Relaxed structures from a DFT study of the etch step *Ga + *NH2 + HF(g) + NH3(g) → *Ga-F + NH3(g) + NH3(g) (HF turning NH2 into NH3, with NH3 as the proton's relay) on GaN(10-10), with one NH2 on each top Ga and one H on each top N

They can include metastable forms, forms that only their symmetry keeps from distorting, and reference structures, such as a clean host or a free molecule. Many lattices were held, and may come from another functional. Learned potentials proposed many of the starting structures, and made any amorphous part.

A slab (1 F, 48 Ga, 34 H and 59 N atoms), relaxed in r2SCAN+rVV10 with the first 72 atoms held:
142
Lattice="10.8451 0 0 -4.9375 9.0948 0 0 0 30" pbc="T T F"
H 2.153 0.94 6
H 4.947 2.454 6.001
H 7.739 3.969 6
H -0.313 5.485 6.001
H 2.476 7.003 6
H 5.271 8.517 6.001
H 4.32 0.944 6.148
H 7.113 2.458 6.148
H -0.94 3.975 6.149
H 1.854 5.49 6.149
H 4.644 7.007 6.148
H -3.407 8.523 6.148
N 1.445 0.383 6.471
N 4.237 1.899 6.471
N 7.03 3.414 6.471
N -1.023 4.93 6.472
N 1.769 6.446 6.472
N 4.561 7.962 6.471
H 8.385 1.216 7.479
H 0.332 2.733 7.479
H 3.125 4.248 7.479
H 5.918 5.764 7.479
H -2.135 7.279 7.479
H 0.656 8.796 7.479
Ga 1.394 0.711 8.309
Ga 4.186 2.227 8.309
Ga 6.979 3.743 8.309
Ga -1.074 5.258 8.309
Ga 1.718 6.775 8.31
Ga 4.51 8.29 8.309
N 8.537 0.934 8.448
N 0.484 2.45 8.448
N 3.276 3.966 8.448
N 6.068 5.481 8.448
N -1.985 6.997 8.448
N 0.807 8.513 8.448
Ga 6.809 0.778 9.312
N 3.084 0.95 9.274
Ga -1.244 2.294 9.312
N 5.876 2.466 9.274
Ga 1.548 3.81 9.312
N 8.668 3.982 9.274
Ga 4.341 5.326 9.312
N 0.615 5.498 9.275
Ga -3.712 6.841 9.312
N 3.407 7.013 9.274
Ga -0.92 8.357 9.312
N 6.199 8.529 9.274
N 7.122 0.198 11.127
Ga 2.79 1.514 11.105
N -0.93 1.714 11.127
Ga 5.582 3.03 11.106
N 1.862 3.23 11.127
Ga 8.374 4.546 11.106
N 4.654 4.745 11.127
Ga 0.321 6.062 11.106
N -3.399 6.261 11.127
Ga 3.113 7.577 11.106
N -0.607 7.777 11.128
Ga 5.905 9.093 11.105
Ga 5.421 0.001 12.048
N 1.697 0.198 12.031
Ga 8.213 1.517 12.047
N 4.489 1.714 12.031
Ga 0.16 3.033 12.048
N 7.282 3.229 12.032
Ga 2.952 4.549 12.048
N -0.771 4.745 12.031
Ga 5.745 6.064 12.048
N 2.021 6.261 12.031
Ga -2.309 7.58 12.048
N 4.813 7.777 12.031
Ga 1.395 0.759 13.867
N 8.515 0.956 13.881
Ga 4.186 2.277 13.868
N 0.464 2.47 13.879
Ga 6.98 3.786 13.867
N 3.255 3.989 13.881
Ga -1.073 5.305 13.866
N 6.045 5.499 13.878
Ga 1.72 6.823 13.868
N -2.005 7.019 13.878
Ga 4.508 8.338 13.867
N 0.791 8.536 13.878
Ga 6.817 0.757 14.813
N 3.094 0.957 14.796
Ga 9.609 2.271 14.807
N 5.886 2.471 14.792
Ga 1.555 3.788 14.806
N -2.163 3.988 14.788
Ga 4.347 5.305 14.813
N 0.627 5.503 14.792
Ga 7.132 6.819 14.79
N 3.42 7.021 14.795
Ga -0.908 8.34 14.791
N -4.635 8.537 14.795
Ga 10.828 0.015 16.619
N 7.112 0.192 16.643
Ga 2.781 1.544 16.619
N 9.903 1.711 16.638
Ga 5.577 3.054 16.616
N 1.846 3.232 16.639
Ga 8.364 4.557 16.611
N 4.643 4.748 16.643
Ga 0.321 6.076 16.614
N 7.435 6.256 16.62
Ga 3.109 7.594 16.62
N -0.603 7.777 16.624
N 1.714 0.171 17.503
N 4.505 1.695 17.497
N 7.303 3.2 17.487
N -0.76 4.731 17.502
N 2.038 6.239 17.501
Ga -2.306 7.563 17.493
N 4.835 7.744 17.506
Ga 8.215 1.483 17.609
Ga 0.161 2.996 17.607
Ga 2.957 4.511 17.611
Ga 5.763 6.015 17.616
Ga 0.49 9.063 17.611
H 4.332 2.072 18.438
H 7.088 3.624 18.406
H -0.963 5.075 18.445
H 1.836 6.62 18.435
H 4.665 8.116 18.448
H 1.549 0.523 18.454
F -1.995 6.983 19.188
N 8.534 0.819 19.35
N 0.477 2.326 19.341
N 3.279 3.86 19.35
N 6.232 5.302 19.285
N 0.746 8.364 19.346
H 7.856 0.1 19.597
H -0.244 1.652 19.599
H 2.57 3.178 19.615
H -0.091 7.852 19.628
H 5.465 4.938 19.838
H 6.818 5.899 19.858
H 8.478 1.524 20.079
H 0.49 3.029 20.074
H 3.278 4.57 20.076
H 0.879 9.079 20.056

A slab (1 F, 48 Ga, 34 H and 59 N atoms), relaxed in r2SCAN+rVV10 with the first 72 atoms held:
142
Lattice="10.8451 0 0 -4.9375 9.0948 0 0 0 30" pbc="T T F"
H 2.153 0.94 6
H 4.947 2.454 6.001
H 7.739 3.969 6
H -0.313 5.485 6.001
H 2.476 7.003 6
H 5.271 8.517 6.001
H 4.32 0.944 6.148
H 7.113 2.458 6.148
H -0.94 3.975 6.149
H 1.854 5.49 6.149
H 4.644 7.007 6.148
H -3.407 8.523 6.148
N 1.445 0.383 6.471
N 4.237 1.899 6.471
N 7.03 3.414 6.471
N -1.023 4.93 6.472
N 1.769 6.446 6.472
N 4.561 7.962 6.471
H 8.385 1.216 7.479
H 0.332 2.733 7.479
H 3.125 4.248 7.479
H 5.918 5.764 7.479
H -2.135 7.279 7.479
H 0.656 8.796 7.479
Ga 1.394 0.711 8.309
Ga 4.186 2.227 8.309
Ga 6.979 3.743 8.309
Ga -1.074 5.258 8.309
Ga 1.718 6.775 8.31
Ga 4.51 8.29 8.309
N 8.537 0.934 8.448
N 0.484 2.45 8.448
N 3.276 3.966 8.448
N 6.068 5.481 8.448
N -1.985 6.997 8.448
N 0.807 8.513 8.448
Ga 6.809 0.778 9.312
N 3.084 0.95 9.274
Ga -1.244 2.294 9.312
N 5.876 2.466 9.274
Ga 1.548 3.81 9.312
N 8.668 3.982 9.274
Ga 4.341 5.326 9.312
N 0.615 5.498 9.275
Ga -3.712 6.841 9.312
N 3.407 7.013 9.274
Ga -0.92 8.357 9.312
N 6.199 8.529 9.274
N 7.122 0.198 11.127
Ga 2.79 1.514 11.105
N -0.93 1.714 11.127
Ga 5.582 3.03 11.106
N 1.862 3.23 11.127
Ga 8.374 4.546 11.106
N 4.654 4.745 11.127
Ga 0.321 6.062 11.106
N -3.399 6.261 11.127
Ga 3.113 7.577 11.106
N -0.607 7.777 11.128
Ga 5.905 9.093 11.105
Ga 5.421 0.001 12.048
N 1.697 0.198 12.031
Ga 8.213 1.517 12.047
N 4.489 1.714 12.031
Ga 0.16 3.033 12.048
N 7.282 3.229 12.032
Ga 2.952 4.549 12.048
N -0.771 4.745 12.031
Ga 5.745 6.064 12.048
N 2.021 6.261 12.031
Ga -2.309 7.58 12.048
N 4.813 7.777 12.031
Ga 1.394 0.759 13.867
N 8.516 0.957 13.884
Ga 4.186 2.277 13.867
N 0.463 2.47 13.88
Ga 6.98 3.785 13.869
N 3.256 3.989 13.88
Ga -1.073 5.304 13.865
N 6.047 5.499 13.877
Ga 1.719 6.823 13.867
N -2.005 7.019 13.876
Ga 4.508 8.339 13.866
N 0.793 8.537 13.879
Ga 6.818 0.758 14.817
N 3.093 0.957 14.793
Ga 9.61 2.271 14.812
N 5.885 2.47 14.792
Ga 1.557 3.787 14.804
N -2.161 3.988 14.79
Ga 4.35 5.304 14.811
N 0.626 5.502 14.79
Ga 7.134 6.82 14.791
N 3.42 7.02 14.794
Ga -0.909 8.342 14.79
N 6.209 8.537 14.796
Ga 10.828 0.013 16.621
Ga 2.785 1.541 16.618
N 9.908 1.712 16.647
Ga 5.574 3.049 16.619
N 1.849 3.23 16.635
Ga 8.361 4.559 16.612
N 4.648 4.75 16.64
Ga 0.313 6.078 16.608
N 7.437 6.26 16.621
Ga 3.118 7.597 16.616
N -0.601 7.779 16.62
N 7.123 0.193 16.65
N 1.716 0.171 17.499
N 4.505 1.681 17.491
N 7.298 3.205 17.477
N -0.758 4.73 17.507
N 2.041 6.231 17.481
Ga -2.301 7.565 17.493
N 4.834 7.746 17.512
Ga 8.22 1.494 17.616
Ga 0.168 2.999 17.607
Ga 2.968 4.501 17.602
Ga 5.766 6.017 17.62
Ga 0.509 9.058 17.616
H 4.353 2.034 18.444
H 7.092 3.617 18.403
H -0.963 5.079 18.448
H 1.832 6.55 18.429
H 4.63 8.123 18.447
H 1.57 0.515 18.455
F -1.999 7.022 19.199
N 0.531 2.349 19.343
N 3.29 3.894 19.349
N 6.249 5.317 19.286
N 8.48 0.865 19.379
N 0.694 8.62 19.428
H -0.093 1.594 19.615
H 2.59 3.213 19.639
H 1.522 8.122 19.731
H 7.566 0.656 19.782
H 5.492 4.945 19.849
H -0.115 8.132 19.803
H 6.834 5.923 19.852
H 8.856 1.594 19.979
H 0.482 3.04 20.085
H 3.32 4.61 20.068

A slab (1 F, 48 Ga, 34 H and 59 N atoms), relaxed in r2SCAN+rVV10 with the first 72 atoms held:
142
Lattice="10.8451 0 0 -4.9375 9.0948 0 0 0 30" pbc="T T F"
H 2.153 0.94 6
H 4.947 2.454 6.001
H 7.739 3.969 6
H -0.313 5.485 6.001
H 2.476 7.002 6
H 5.27 8.517 6.001
H 4.32 0.944 6.148
H 7.113 2.458 6.148
H -0.94 3.975 6.149
H 1.854 5.49 6.149
H 4.644 7.007 6.148
H -3.407 8.523 6.148
N 1.445 0.383 6.471
N 4.237 1.899 6.471
N 7.03 3.414 6.471
N -1.023 4.93 6.472
N 1.769 6.446 6.472
N 4.561 7.962 6.471
H 8.385 1.216 7.479
H 0.332 2.733 7.479
H 3.125 4.248 7.479
H 5.918 5.764 7.479
H -2.136 7.279 7.479
H 0.656 8.796 7.479
Ga 1.394 0.711 8.309
Ga 4.186 2.227 8.309
Ga 6.978 3.742 8.309
Ga -1.074 5.258 8.31
Ga 1.718 6.775 8.31
Ga 4.51 8.29 8.309
N 8.537 0.934 8.448
N 0.484 2.45 8.448
N 3.276 3.966 8.448
N 6.068 5.481 8.448
N -1.985 6.997 8.448
N 0.807 8.513 8.448
Ga 6.809 0.778 9.312
N 3.084 0.95 9.274
Ga -1.244 2.294 9.312
N 5.876 2.466 9.274
Ga 1.548 3.81 9.312
N 8.668 3.982 9.274
Ga 4.341 5.326 9.312
N 0.615 5.498 9.275
Ga -3.712 6.842 9.312
N 3.407 7.013 9.274
Ga -0.92 8.357 9.312
N 6.199 8.529 9.274
N 7.122 0.198 11.128
Ga 2.79 1.514 11.105
N -0.93 1.714 11.127
Ga 5.582 3.03 11.106
N 1.862 3.23 11.127
Ga 8.374 4.546 11.106
N 4.654 4.746 11.127
Ga 0.321 6.062 11.106
N -3.399 6.261 11.127
Ga 3.113 7.577 11.106
N -0.607 7.777 11.128
Ga 5.905 9.093 11.105
Ga 5.421 0.001 12.048
N 1.697 0.198 12.031
Ga 8.213 1.517 12.047
N 4.49 1.714 12.031
Ga 0.16 3.033 12.048
N 7.282 3.229 12.032
Ga 2.952 4.549 12.048
N -0.771 4.745 12.031
Ga 5.744 6.064 12.048
N 2.021 6.261 12.031
Ga -2.309 7.58 12.048
N 4.813 7.777 12.031
Ga 1.394 0.759 13.866
N 8.515 0.956 13.881
Ga 4.185 2.277 13.867
N 0.463 2.47 13.879
Ga 6.98 3.786 13.867
N 3.255 3.989 13.881
Ga -1.073 5.305 13.865
N 6.045 5.499 13.878
Ga 1.719 6.823 13.868
N -2.005 7.019 13.878
Ga 4.507 8.338 13.867
N 0.791 8.536 13.878
Ga 6.817 0.757 14.813
N 3.093 0.957 14.795
Ga 9.608 2.271 14.807
N 5.886 2.472 14.791
Ga 1.554 3.787 14.806
N -2.163 3.988 14.788
Ga 4.347 5.305 14.813
N 0.627 5.503 14.792
Ga 7.132 6.82 14.79
N 3.419 7.021 14.796
Ga -0.908 8.34 14.791
N 6.209 8.537 14.795
Ga 10.826 0.017 16.618
N 7.111 0.192 16.643
Ga 2.781 1.544 16.618
N 9.902 1.712 16.638
Ga 5.576 3.054 16.615
N 1.844 3.232 16.638
Ga 8.363 4.558 16.611
N 4.644 4.75 16.644
Ga 0.322 6.076 16.615
N 7.435 6.258 16.62
Ga 3.107 7.593 16.622
N -0.603 7.776 16.624
N 1.713 0.172 17.502
N 4.504 1.696 17.492
N 7.303 3.201 17.486
N -0.761 4.732 17.501
N 2.038 6.236 17.506
Ga -2.306 7.565 17.493
N 4.833 7.745 17.506
Ga 8.213 1.483 17.609
Ga 0.16 2.998 17.606
Ga 2.96 4.507 17.612
Ga 5.763 6.017 17.615
Ga 0.487 9.067 17.611
H 4.327 2.078 18.43
H 7.088 3.625 18.406
H -0.963 5.075 18.444
H 1.837 6.617 18.44
H 4.664 8.117 18.448
H 1.549 0.523 18.454
F -1.996 6.986 19.189
N 8.533 0.819 19.35
N 0.473 2.333 19.343
N 3.29 3.826 19.338
N 6.25 5.318 19.285
N 0.738 8.386 19.353
H 7.849 0.106 19.599
H -0.246 1.654 19.598
H 2.557 3.172 19.611
H -0.096 7.871 19.636
H 6.863 5.917 19.83
H 5.493 4.985 19.871
H 5.792 0.022 20.05
H 8.48 1.526 20.078
H 0.476 3.037 20.075
H 3.342 4.522 20.075

A slab (1 F, 48 Ga, 34 H and 59 N atoms), relaxed in r2SCAN+rVV10 with the first 72 atoms held:
142
Lattice="10.8451 0 0 -4.9375 9.0948 0 0 0 30" pbc="T T F"
H 2.153 0.94 6
H 4.947 2.454 6.001
H 7.739 3.969 6
H -0.313 5.485 6.001
H 2.476 7.003 6
H 5.271 8.517 6.001
H 4.32 0.944 6.148
H 7.113 2.458 6.148
H -0.94 3.975 6.149
H 1.854 5.49 6.149
H 4.644 7.007 6.148
H -3.407 8.523 6.148
N 1.445 0.383 6.471
N 4.237 1.899 6.471
N 7.03 3.414 6.471
N -1.023 4.93 6.472
N 1.769 6.446 6.472
N 4.561 7.962 6.471
H 8.385 1.216 7.479
H 0.332 2.733 7.479
H 3.125 4.248 7.479
H 5.918 5.764 7.479
H -2.135 7.279 7.479
H 0.656 8.796 7.479
Ga 1.394 0.711 8.309
Ga 4.186 2.227 8.309
Ga 6.979 3.743 8.309
Ga -1.074 5.258 8.309
Ga 1.718 6.775 8.31
Ga 4.51 8.29 8.309
N 8.537 0.934 8.448
N 0.484 2.45 8.448
N 3.276 3.966 8.448
N 6.068 5.481 8.448
N -1.985 6.997 8.448
N 0.807 8.513 8.448
Ga 6.809 0.778 9.312
N 3.084 0.95 9.274
Ga -1.244 2.294 9.312
N 5.876 2.466 9.274
Ga 1.548 3.81 9.312
N 8.668 3.982 9.274
Ga 4.341 5.326 9.312
N 0.615 5.498 9.275
Ga -3.712 6.841 9.312
N 3.407 7.013 9.274
Ga -0.92 8.357 9.312
N 6.199 8.529 9.274
N 7.122 0.198 11.127
Ga 2.79 1.514 11.105
N -0.93 1.714 11.127
Ga 5.582 3.03 11.106
N 1.862 3.23 11.127
Ga 8.374 4.546 11.106
N 4.654 4.745 11.127
Ga 0.321 6.062 11.106
N -3.399 6.261 11.127
Ga 3.113 7.577 11.106
N -0.607 7.777 11.128
Ga 5.905 9.093 11.105
Ga 5.421 0.001 12.048
N 1.697 0.198 12.031
Ga 8.213 1.517 12.047
N 4.489 1.714 12.031
Ga 0.16 3.033 12.048
N 7.282 3.229 12.032
Ga 2.952 4.549 12.048
N -0.771 4.745 12.031
Ga 5.745 6.064 12.048
N 2.021 6.261 12.031
Ga -2.309 7.58 12.048
N 4.813 7.777 12.031
Ga 1.395 0.759 13.867
N 8.516 0.955 13.881
Ga 4.186 2.278 13.868
N 0.464 2.47 13.88
Ga 6.98 3.786 13.867
N 3.255 3.989 13.882
Ga -1.072 5.305 13.866
N 6.045 5.499 13.878
Ga 1.72 6.822 13.869
N -2.005 7.019 13.877
Ga 4.508 8.338 13.867
N 0.792 8.536 13.878
Ga 6.818 0.757 14.813
N 3.095 0.956 14.796
Ga 9.61 2.271 14.808
N 5.886 2.471 14.79
Ga 1.556 3.787 14.807
N -2.162 3.987 14.788
Ga 4.348 5.304 14.814
N 0.627 5.503 14.793
Ga 7.133 6.819 14.79
N 3.42 7.02 14.796
Ga -0.907 8.339 14.79
N -4.635 8.536 14.795
Ga 10.828 0.015 16.619
N 7.113 0.192 16.643
Ga 2.781 1.542 16.619
N 9.904 1.711 16.639
Ga 5.58 3.054 16.615
N 1.848 3.232 16.64
Ga 8.365 4.557 16.611
N 4.646 4.749 16.644
Ga 0.323 6.074 16.616
N 7.437 6.256 16.619
Ga 3.11 7.594 16.621
N -0.6 7.775 16.623
N 1.715 0.169 17.502
N 4.507 1.695 17.493
N 7.304 3.2 17.486
N -0.759 4.728 17.503
N 2.04 6.238 17.505
Ga -2.304 7.564 17.492
N 4.835 7.744 17.507
Ga 8.215 1.483 17.609
Ga 0.164 2.995 17.608
Ga 2.962 4.509 17.612
Ga 5.766 6.016 17.617
Ga 0.491 9.062 17.61
H 4.338 2.067 18.435
H 7.089 3.625 18.405
H -0.962 5.073 18.445
H 1.841 6.616 18.44
H 4.666 8.117 18.448
H 1.548 0.523 18.452
F -1.99 6.982 19.187
N 0.486 2.319 19.339
N 6.252 5.312 19.285
N 8.535 0.82 19.35
N 3.294 3.869 19.354
N 0.741 8.393 19.357
H 7.849 0.108 19.6
H -0.244 1.657 19.605
H 2.595 3.177 19.623
H -0.091 7.873 19.638
H 6.869 5.904 19.833
H 5.494 4.972 19.864
H 5.783 0.036 20.049
H 8.476 1.531 20.074
H 0.521 3.021 20.073
H 3.272 4.587 20.073
